| crystal | case | functional | remark | result |
|---|---|---|---|---|
| chlorine-terminated Si<sub>0.5</sub>Ge<sub>0.5</sub> (100) in the 2×1 reconstruction with singly capped dimer atoms | one impact of a neutral 15 eV Ar atom, incident along the normal, aimed at a point 0.1 Å from the middle of the widest gap between the top atoms, on a line that passes 1.85 Å from Ge 1.2 Å below the top and 0.23 Å from Ge 2.5 Å below the top, slab at 0 K | r²SCAN molecular dynamics | one trajectory, not a mean | largest depth attained by Ar along the inward normal from the uppermost host atom (negative above it) 0.91 Å; distance of closest approach between the projectile and any Cl atom 2.67 Å; distance of closest approach between the projectile and any Ge atom 1.85 Å; distance of closest approach between the projectile and any Si atom 3.30 Å; energy of the most energetic Si recoil in the target 0.36 eV; energy of the most energetic Ge recoil in the target 3.65 eV |
| bare a-Al<sub>2</sub>O<sub>3</sub> surface | one impact of a neutral 15 eV Ar atom, incident along the normal, aimed at a point 0.1 Å from the middle of the widest gap between the top atoms, on a line that passes 0.60 Å from O 1.6 Å below the top and 1.78 Å from Al 1.7 Å below the top, slab at 0 K | r²SCAN molecular dynamics | one trajectory, not a mean; a learned potential made the glass | largest depth attained by Ar along the inward normal from the uppermost host atom (negative above it) 1.04 Å; distance of closest approach between the projectile and any Al atom 2.23 Å; distance of closest approach between the projectile and any O atom 1.84 Å; energy of the most energetic Al recoil in the target 0.70 eV; energy of the most energetic O recoil in the target 4.66 eV |